Q: What does transition-state theory on r2SCAN+rVV10 give for the reaction Ru(C6H6)(chd) → Ru(C6H6)* + chd (with further changes of bonds; Ru(C6H6)(chd) = (benzene)(1,3-cyclohexadiene)ruthenium) on methyl-terminated amorphous SiO₂ with residual OH (2.8 Si-CH₃ and 1.4 OH per nm²), a model of SiOCH (1.45 nm² supercell, gas pressure 10 Pa) (remark: this method missed its lab check on sticking probabilities; a lower path may exist; one patch of a glass that a learned potential made; other bonds change too; the adsorbed product is no minimum; the slab may have a lower form; with estimated vibrations)?
A: The lg(r_net / s⁻¹) per site, competing pathways excluded, T = 150 °C is -18.2, the lg(r_net / s⁻¹) per site, competing pathways excluded, T = 250 °C is -15.2, the lg(r_net / s⁻¹) per site, competing pathways excluded, T = 350 °C is -13.2 and the lg(r_net / s⁻¹) per site, competing pathways excluded, T = 450 °C is -11.7.